According to r2SCAN, PdK4O4 [I4/m] has a λ_dip (reflectance) of 530 nm and a reflectance R(λ_dip) of 2 %.
According to r2SCAN, IrRh3Fe [P2_1/m] has a Bader partial charge averaged over Fe sites of 0.77 e, a Bader partial charge averaged over Rh sites of -0.15 e and a Bader partial charge averaged over Ir sites of -0.32 e.